Q: What does r2SCAN+rVV10 give for MgHf9Ga2Sb4(100) (I-42m, #121)?
A: The surface energy is 1.73 J/m2.